compound  system  functional  remark  result
α-cristobalite SiO2(101) with a single-silanol density of 4.9 nm⁻²  reaction O-SiH3* + MeOH → O-SiH2(OMe)* + H2 (co-reactant's ligand exchange; following O-H* + SiH3(NiPr2) → O-SiH3* + HNiPr2; the grafted Si is bonded to one O of the surface), computational cell spanning 1.63 nm^2  HSE06-D3(BJ)//r2SCAN+rVV10 with a ωB97M-V cluster correction  r2SCAN+rVV10 missed its lab check on barriers; a higher saddle may lie on the way  reaction barrier with respect to the adsorbed initial state 1.62 eV; barrier height measured from the separated reactants 0.87 eV; E(TS) − E(adsorbed products) 2.19 eV
Si(100)(2×1) with two I atoms per dimer (one on each Si)  etch step (*Si)2(*SiI)SiI + HF(g) → (*Si)2(*SiI)SiF + HI(g) (HF replacing I), lateral cell size: 1.18 nm²  HSE06-D3(BJ)//r2SCAN+rVV10 with a CCSD(T) cluster correction  r2SCAN+rVV10 missed its lab check on barriers; includes the strain of a crowded layer  activation energy E_a with respect to the adsorbed reactant state 1.53 eV; energy of the transition state with respect to the infinitely separated reactants 1.35 eV; E(TS) − E(adsorbed products) 1.86 eV
otherwise clean InN(10-10)  reaction NH3(g) + H* → NH2* + H2(g) (exchange with a surface group; the molecule's H atom bonds to the surface group's H atom, and the rest of the molecule stays on the surface) at a surface In atom, 1.61 nm² cell  RPBE//r2SCAN+rVV10  not checked against measurements; a lower path may exist  energy barrier measured from the adsorbed state 1.54 eV; E_TS − E(separated reactants) 0.60 eV; reverse activation barrier measured from the adsorbed final state 0.61 eV
amorphous silicon nitride with excess silicon and 13 at.% incorporated H (SiN:H, simulated as Si52N56H16)  reaction Si-H + NH3 → Si-NH2 + H2 of one molecule with one Si-H bond, at one 1.48 Å bond picked as typical, with the attacked Si bonded to H at 1.48, N at 1.75, N at 1.77 and Si at 2.41 Å, and the leaving H to 1 Si  PBE0-D3(BJ) on r2SCAN+rVV10 geometries  barely checked against measurements; the glass is a bond-switching model; other bonds change too; probably about 0.2 eV too low, to judge by coupled cluster on molecules; includes the molecule's move from another atom, where it may react more easily  reaction barrier measured from the molecule's most stable state beside the bond 2.12 eV
hydroxylated α-Al2O3 substrate, (0001) face, bridging OH site density 15.3 nm⁻²  reaction O-H* + Ni(acac)2 → O-Ni(acac)* + Hacac (first ligand exchange), 1.37 nm² simulation cell  r2SCAN+rVV10  this method missed its lab check on barriers; a spin crossing wasn't calculated; a structure isn't fully relaxed  energy barrier measured from the adsorbed state 0.95 eV; overall energy barrier including desorption (largest rise from any state to a later one) 1.83 eV
bare Ge(111)-(2×2) surface with adatoms  reaction SiH3CH3(g) → SiH3* + CH3* (dissociative adsorption; SiH3 goes to the Ge rest atom and CH3 to the Ge adatom) at an adatom and the nearest rest atom (bare Ge and bare Ge), 1.66 nm² simulation cell  HSE06-D3(BJ)//r2SCAN+rVV10  r2SCAN+rVV10 missed its lab check on barriers  energy barrier measured from the adsorbed state 1.62 eV; E_TS − E(separated reactants) 1.16 eV; activation energy of the reverse reaction 2.25 eV; max(E_j − E_i) over all states i and later states j of the reaction path 1.62 eV
β-Si3N4(0001) surface with 6.0 NH2/nm² and 6.0 NH/nm²  reaction N-H* + Zr(MeCp)2Me(OMe) → N-Zr(MeCp)2(OMe)* + CH4 (first ligand exchange), computational cell spanning 1.50 nm^2  HSE06-D3(BJ)//r2SCAN+rVV10  r2SCAN+rVV10 missed its lab check on barriers  reaction barrier with respect to the adsorbed initial state 1.59 eV; barrier height measured from the separated reactants 0.74 eV; E(TS) − E(adsorbed products) 2.17 eV; overall energy barrier including desorption (largest rise from any state to a subsequent one) 1.59 eV
InAs(110) clean surface  reaction H2O → OH* + H* (dissociative adsorption), 1.57 nm² simulation cell  HSE06-D3(BJ)//r2SCAN+rVV10  r2SCAN+rVV10 missed its lab check on barriers  energy barrier measured from the adsorbed state 1.70 eV; E_TS − E(separated reactants) 0.88 eV; activation energy of the reverse reaction 0.57 eV